DFT results

RPBE gives diffusion of the interstitial N along the coincidence interface of Al3Sc(111) with Ta-terminated WC-type TaN(0001) (commensurate 1:4 interface supercell, rotated 0°, TaN strained -1.6%/-1.6%) (remark: the same calculation in r2SCAN missed its lab check; an idealized interface) a segregation energy from the same defect in bulk Al3Sc (negative if bound) of -0.35 eV.

RPBE gives diffusion of the interstitial C along the coincidence interface of Al3Sc(111) with N-terminated TiN(111) (commensurate 1:4 interface supercell, rotated 0°, TiN strained -3.4%/-3.4%) (remark: the same calculation in r2SCAN missed its lab check; an idealized interface) a segregation energy from the same defect in bulk Al3Sc (negative if bound) of -0.10 eV.

r²SCAN predicts that diffusion of the pair of substitutional Ti and a vacancy on Al sites along the Σ3 (112)[1-10] symmetric tilt grain boundary in L12 Al3Sc (remark: not checked against measurements; not relaxed in its magnetic state) has a segregation energy from the same defect in bulk Al3Sc (negative if bound) of -1.46 eV.

r²SCAN predicts that diffusion of the interstitial B along the coincidence interface of Al3Sc(111) with O-terminated α-quartz SiO2(0001) (matched at 3:4 surface cells, rotated by 30°, SiO2 strained by 1.7% and 1.7%) (remark: this method missed its lab check; an idealized interface; some host atoms leave their sites in the lowest form; depends on the coverage, as the displaced atoms near their own image; a lower structure may exist) has a segregation energy from the same defect in bulk Al3Sc (negative if bound) of -1.99 eV.